OFR2 predicts that wurtzite CdSe [P6₃mc] (+2.4% [11̄00] uniaxial strain, lateral dimensions fixed) has a hole mass (harmonic mean over directions) of 0.237 m_e, an energy relative to the unstrained cell of 2.783 meV/atom and a uniaxial stress, positive in tension of 1.713 GPa. In experiments on unstrained CdSe (P63mc), the hole mass is 0.6 m_e.
LDA gives TaBiBa₂O₆ [R3̄] (remark: doubtful) a hole mass (harmonic mean over directions) of 0.411 m_e.